DFT results

Crystal & Symmetry & Method & Result \\
\hline
Pt2PdIr & P4/mmm & r2SCAN & ε_2^inter(3 eV) 12; ε_2^inter(5 eV) 4.5 \\
Al3CoMg3Si2 & P-62m & r2SCAN & ε_2^inter(3 eV) 31; ε_2^inter(5 eV) 6.7 \\
SnSbO4 & I41md & r2SCAN & ε_2^inter(3 eV) 0.40; ε_2^inter(5 eV) 2.4 \\
NiSi3P2 & P1 & r2SCAN & ε_2^inter(3 eV) 22; ε_2^inter(5 eV) 16 \\
AuNi4Y & F-43m & r2SCAN & ε_2^inter(3 eV) 8.4; ε_2^inter(5 eV) 6.1 \\
AuAgHf2 & Pmma & r2SCAN & ε_2^inter(0.5 eV) 14; ε_2^inter(0.75 eV) 7.5; ε_2^inter(1 eV) 13; ε_2^inter(1.25 eV) 21; ε_2^inter(1.5 eV) 23; ε_2^inter(2 eV) 19 \\
In4Rh5Zr & P4/mmm & r2SCAN & ε_2^inter(0.5 eV) 36; ε_2^inter(0.75 eV) 37; ε_2^inter(1 eV) 30; ε_2^inter(1.25 eV) 23; ε_2^inter(1.5 eV) 18; ε_2^inter(2 eV) 16 \\
InPd2Lu2 & P4/mbm & r2SCAN & ε_2^inter(3 eV) 9.8; ε_2^inter(5 eV) 6.3 \\
AuAg6Pd & P-6m2 & r2SCAN & ε_2^inter(3 eV) 5.1; ε_2^inter(5 eV) 4.0 \\
Ru3Ta & P-6m2 & r2SCAN & ε_2^inter(0.5 eV) 78; ε_2^inter(0.75 eV) 80; ε_2^inter(1 eV) 54; ε_2^inter(1.25 eV) 52; ε_2^inter(1.5 eV) 65; ε_2^inter(2 eV) 51 \\
PtMg3Ba & Pm-3m & r2SCAN & ε_2^inter(3 eV) 9.6; ε_2^inter(5 eV) 3.1 \\
AlPtCoSc & F-43m & r2SCAN & ε_2^inter(3 eV) 12; ε_2^inter(5 eV) 11 \\
ZrTaSn & I4/mmm & r2SCAN & ε_2^inter(0.5 eV) 42; ε_2^inter(0.75 eV) 39; ε_2^inter(1 eV) 31; ε_2^inter(1.25 eV) 26; ε_2^inter(1.5 eV) 25; ε_2^inter(2 eV) 20 \\
Os3BaCs2O12 & R-3m & r2SCAN & ε_2^inter(0.5 eV) 3.3; ε_2^inter(0.75 eV) 1.8; ε_2^inter(1 eV) 7.0; ε_2^inter(1.25 eV) 2.2; ε_2^inter(1.5 eV) 1.4; ε_2^inter(2 eV) 0.16 \\
Co2MnHf8 & C2/m & r2SCAN & ε_2^inter(3 eV) 20; ε_2^inter(5 eV) 9.5 \\
ZnIn5 & C2/m & r2SCAN & ε_2^inter(0.5 eV) 109; ε_2^inter(0.75 eV) 57; ε_2^inter(1 eV) 45; ε_2^inter(1.25 eV) 31; ε_2^inter(1.5 eV) 23; ε_2^inter(2 eV) 14 \\
InPt2Ge2 & C2/m & r2SCAN & ε_2^inter(3 eV) 16; ε_2^inter(5 eV) 8.6 \\
CuCoScSi2 & I-4m2 & r2SCAN & ε_2^inter(0.5 eV) 37; ε_2^inter(0.75 eV) 39; ε_2^inter(1 eV) 28; ε_2^inter(1.25 eV) 23; ε_2^inter(1.5 eV) 19; ε_2^inter(2 eV) 16 \\
PdSb2 & Pnnm & r2SCAN & ε_2^inter(3 eV) 16; ε_2^inter(5 eV) 5.0 \\
Mn2Co6C & Fm-3m & r2SCAN & ε_2^inter(0.5 eV) 71; ε_2^inter(0.75 eV) 46; ε_2^inter(1 eV) 29; ε_2^inter(1.25 eV) 23; ε_2^inter(1.5 eV) 23; ε_2^inter(2 eV) 21 \\
ZrSc2P3 & Pnma & r2SCAN & ε_2^inter(0.5 eV) 22; ε_2^inter(0.75 eV) 9.9; ε_2^inter(1 eV) 8.8; ε_2^inter(1.25 eV) 7.8; ε_2^inter(1.5 eV) 7.8; ε_2^inter(2 eV) 9.0 \\
Hf2Ir5Pt & Pbam & r2SCAN & ε_2^inter(0.5 eV) 78; ε_2^inter(0.75 eV) 31; ε_2^inter(1 eV) 34; ε_2^inter(1.25 eV) 35; ε_2^inter(1.5 eV) 27; ε_2^inter(2 eV) 18 \\
Cu2YbSi2 & I4/mmm & r2SCAN & ε_2^inter(0.5 eV) 55; ε_2^inter(0.75 eV) 69; ε_2^inter(1 eV) 26; ε_2^inter(1.25 eV) 16; ε_2^inter(1.5 eV) 11; ε_2^inter(2 eV) 11 \\
InMg & I41/amd & r2SCAN & ε_2^inter(0.5 eV) 68; ε_2^inter(0.75 eV) 86; ε_2^inter(1 eV) 51; ε_2^inter(1.25 eV) 41; ε_2^inter(1.5 eV) 28; ε_2^inter(2 eV) 24 \\
Y4Sb2AsSe & P2/m & r²SCAN+rVV10 & ε_2^inter(0.5 eV) 2.0; ε_2^inter(0.75 eV) 0.49; ε_2^inter(1 eV) 0.95; ε_2^inter(1.25 eV) 3.9; ε_2^inter(1.5 eV) 5.9; ε_2^inter(2 eV) 8.1 \\
Pt3PdBa2Ge4 & P-4m2 & r2SCAN & ε_2^inter(0.5 eV) 56; ε_2^inter(0.75 eV) 51; ε_2^inter(1 eV) 38; ε_2^inter(1.25 eV) 25; ε_2^inter(1.5 eV) 21; ε_2^inter(2 eV) 11 \\
Pt3YSb & I4mm & r2SCAN & ε_2^inter(3 eV) 14; ε_2^inter(5 eV) 7.1 \\
Al2Nb5C3 & R-3m & r2SCAN & ε_2^inter(0.5 eV) 39; ε_2^inter(0.75 eV) 31; ε_2^inter(1 eV) 27; ε_2^inter(1.25 eV) 22; ε_2^inter(1.5 eV) 28; ε_2^inter(2 eV) 25 \\
Pd3ZrGe2 & Pmc21 & r2SCAN & ε_2^inter(3 eV) 15; ε_2^inter(5 eV) 8.8 \\
Al4Pd3RhLa2 & P-4m2 & r2SCAN & ε_2^inter(0.5 eV) 87; ε_2^inter(0.75 eV) 56; ε_2^inter(1 eV) 39; ε_2^inter(1.25 eV) 25; ε_2^inter(1.5 eV) 18; ε_2^inter(2 eV) 15 \\
Au3Mg2Y & P-3m1 & r2SCAN & ε_2^inter(3 eV) 7.5; ε_2^inter(5 eV) 4.3 \\
PbTi2C MAX phase & - & r2SCAN & ε_2^inter(0.5 eV) 54; ε_2^inter(0.75 eV) 28; ε_2^inter(1 eV) 20; ε_2^inter(1.25 eV) 20; ε_2^inter(1.5 eV) 22; ε_2^inter(2 eV) 16 \\